First-principles data

Within RPBE//rev-vdW-DF2, the reaction CH3CH2CH2CH3* → CH3CH2CH2CH2* + H* on Si-terminated HfSi(210) (axes b < c < a) (remark: the reactant is unbound in this method, so this means little) is found to have an activation barrier from the adsorbed reactant of 1.26 eV.
the reaction H2* → 2 H* on Al-terminated Al3Ti(110) precovered with 3.6 N(CH3)2 per nm² (1.4 nm² cell) was studied in RPBE//rev-vdW-DF2 (remark: DFT didn't follow the whole path), where its activation barrier from the adsorbed reactant equals 0.67 eV, its reverse activation barrier from the separately adsorbed products equals 1.10 eV and its energy of the transition state relative to the gas-phase reactant equals 0.68 eV.
Within rev-vdW-DF2, the step in which adsorbed cyclo[C(CH3)(SiH)CHCHCHCH] gives up H to the Si-terminated ZrSi2(021) surface (axes c < a < b), leaving cyclo[C(CH3)(Si)CHCHCHCH]* (remark: this method missed its lab check) is found to have an activation barrier from the adsorbed reactant of 0.35 eV.
the reaction AlH3(N(CH3)3)* → AlH3* + N(CH3)3* on Al/Ni-terminated NiAl(110) precovered with 3.0 (EtCp) per nm² (1.64 nm² cell) was studied in r2SCAN+rVV10//rev-vdW-DF2 (remark: the same calculation in rev-vdW-DF2 missed its lab check on clean surfaces' barriers; the layer rearranges into a higher form than its reference, and a lower one may exist; only an estimate, as no saddle converged), where its activation barrier from the adsorbed reactant equals 0.57 eV.
the reaction Al(N(CH3)2)2(dmap)* → Al(N(CH3)2)(dmap)* + N(CH3)2* on Al-terminated Ni2Al3(10-11) (dmap: 1-dimethylamino-2-propoxide) was studied in r2SCAN+rVV10//rev-vdW-DF2 (remark: the same calculation in rev-vdW-DF2 missed its lab check; the barrier may be far too high, as the path may not begin at the reactant's lowest pose), where its activation barrier from the adsorbed reactant equals 1.08 eV and its energy of the transition state relative to the gas-phase reactant equals -2.11 eV.
the reaction Mo((CH3)3CN)2(NH)* → Mo((CH3)3CNH)((CH3)3CN)N* on Mo/N-terminated β-Mo2N(001) was studied in optB88-vdW//rev-vdW-DF2 (remark: the same calculation in rev-vdW-DF2 missed its lab check), where its activation barrier from the adsorbed reactant equals 1.67 eV.
Within rev-vdW-DF2, SiCl2F2* → SiClF2* + Cl* on Co/Si-terminated CoSi2(110) (remark: this method missed its lab check) is found to have an activation barrier from the adsorbed reactant of 0.55 eV and an energy of the transition state relative to the gas-phase reactant of 0.21 eV.
Within RPBE//rev-vdW-DF2, the reaction Ir(C2H4)2(acac)* → Ir(C2H4)2* + acac* on Ir(211) precovered with 2.2 Si per nm² (1.82 nm² cell, acac: acetylacetonate) (remark: an adsorbed state may be short-lived) is found to have an activation barrier from the adsorbed reactant of 0.29 eV.
CH3CH2CHC* → CH3CHCHC* + H* on θ-CuAl2(101) (Al/Cu-terminated) was studied in optB88-vdW//rev-vdW-DF2 (remark: the same calculation in rev-vdW-DF2 missed its lab check), where its activation barrier from the adsorbed reactant equals 1.16 eV.
Within rev-vdW-DF2, the reaction Ti(N(CH3)2)2(Cp)* → Ti(N(CH3)2)2* + (Cp)* on Si/Ti-terminated C54-TiSi2(131) (axes a < b < c) (remark: this method missed its lab check) is found to have an activation barrier from the adsorbed reactant of 1.91 eV.
CH3CH2I* dissociation to C2H5* and I* on the Ru(0001) surface with 1.9 preadsorbed EtCp ligands per nm² (A = 1.59 nm²) was studied in rev-vdW-DF2 (remark: this method missed its lab check on clean surfaces' barriers; further bonds break past the saddle), where its activation barrier from the adsorbed reactant equals 0.15 eV and its reverse activation barrier from the separately adsorbed products equals 1.48 eV.
Within rev-vdW-DF2, the reaction CH3CH2CH2* → CH3CH2CH* + H* on Rh(100) (remark: this method missed its lab check) is found to have an activation barrier from the adsorbed reactant of 0.26 eV.
the surface reaction SiCl2F_ads → SiClF_ads + Cl_ads on tetragonal MoSi2(110) terminated by both Mo and Si atoms was studied in rev-vdW-DF2 (remark: this method missed its lab check), where its activation barrier from the adsorbed reactant equals 0.07 eV.
Within rev-vdW-DF2, the reaction SiHCl3* → SiCl3* + H* on Si-terminated NbSi2(10-12) precovered with 3.9 CH3O per nm² (1.53 nm² cell) (remark: this method missed its lab check on clean surfaces' barriers; it may split as it lands; the saddle is mainly another motion than the bond's breaking) is found to have an activation barrier from the adsorbed reactant of 0.26 eV.
the reaction Al(CH3)Cl* → Al(CH3)* + Cl* on Al-terminated D023-ZrAl3(110) was studied in optB88-vdW//rev-vdW-DF2 (remark: the same calculation in rev-vdW-DF2 missed its lab check), where its activation barrier from the adsorbed reactant equals 0.13 eV.
Within RPBE//rev-vdW-DF2, the reaction NiCp(NO)* → Ni(cyclo[CCHCHCHCH])(NO)* + H* on Si-terminated NiSi2(111) precovered with 7.8 H per nm² (1.15 nm² cell) (remark: the layer rearranges into a higher form than its reference, and a lower one may exist; the surface itself rearranges; the reactant is unbound in this method, so this means little) is found to have an activation barrier from the adsorbed reactant of 1.64 eV.
the reaction Sc(N(CH3)2)3* → Sc(N(CH3)2)2* + N(CH3)2* on Al/Sc-terminated Al3Sc(111) precovered with 3.4 N(CH3)2 per nm² (A = 2.03 nm²) was studied in optB88-vdW//rev-vdW-DF2 (remark: the same calculation in rev-vdW-DF2 missed its lab check on clean surfaces' barriers; the layer rearranges into a higher form than its reference, and a lower one may exist; an adsorbed state may be short-lived), where its activation barrier from the adsorbed reactant equals 1.04 eV.
*SiFCH3 → *SiCH3 + *F on Mo5Si3(110) (Si-terminated) was studied in optB88-vdW//rev-vdW-DF2 (remark: the same calculation in rev-vdW-DF2 missed its lab check), where its activation barrier from the adsorbed reactant equals 0.78 eV.
Within r2SCAN+rVV10//rev-vdW-DF2, the reaction NiCp(NO)* → Ni(cyclo[CCHCHCHCH])(NO)* + H* on Ni/Si-terminated NiSi(010) (axes b < a < c) (remark: the same calculation in rev-vdW-DF2 missed its lab check) is found to have an activation barrier from the adsorbed reactant of 1.40 eV and an energy of the transition state relative to the gas-phase reactant of -1.92 eV.
Si2H6* dissociation to SiH3SiH2* + H* on the Ru/Si termination of CsCl-type RuSi(110), Si-precovered at 14.4 nm⁻² (A = 0.97 nm²) was studied in rev-vdW-DF2 (remark: this method missed its lab check on clean surfaces' barriers), where its activation barrier from the adsorbed reactant equals 0.67 eV and its energy of the transition state relative to the gas-phase reactant equals 0.30 eV.
AlI3(ad) → AlI2(ad) + I(ad) on Al/Ir-terminated IrAl(110) precovered with CH2CHCH2 at 2.9 × 10¹⁴ cm⁻² (A = 1.02 nm²) was studied in r2SCAN+rVV10//rev-vdW-DF2 (remark: the same calculation in rev-vdW-DF2 missed its lab check on clean surfaces' barriers; the saddle has no imaginary mode on a rigid slab), where its activation barrier from the adsorbed reactant equals 0.25 eV, its energy of the transition state relative to the gas-phase reactant equals -2.70 eV and its energy of the transition state less that on the clean surface, both relative to the gas equals 0.90 eV.
Within rev-vdW-DF2, HCOOH* → HCO* + OH* on the Mo(110) surface with 2.3 (EtCp) nm⁻² preadsorbed (A = 1.75 nm²) (remark: this method missed its lab check on clean surfaces' barriers) is found to have an activation barrier from the adsorbed reactant of 0.36 eV and a reverse activation barrier from the separately adsorbed products of 1.65 eV.
Within RPBE//rev-vdW-DF2, the reaction Al(C2H5)2I* → Al(C2H5)I* + C2H5* on Al/Cu-terminated η2-CuAl(001) (axes b < c < a) is found to have an activation barrier from the adsorbed reactant of 0.10 eV and an energy of the transition state relative to the gas-phase reactant of -0.59 eV.
Within RPBE//rev-vdW-DF2, cod dissociation from adsorbed PtO(cod) on Pt(111) (cod: 1,5-cyclooctadiene) (remark: a much lower path may exist; DFT didn't follow the whole path) is found to have an activation barrier from the adsorbed reactant of 2.47 eV.
Within r2SCAN+rVV10//rev-vdW-DF2, the reaction CH3CH(CH3)C(CH3)CH3* → CH3C(CH3)C(CH3)CH3* + H* on Al/Ru-terminated RuAl(110) (remark: the same calculation in rev-vdW-DF2 missed its lab check; the slab's lower magnetic state isn't used) is found to have an activation barrier from the adsorbed reactant of 0.01 eV.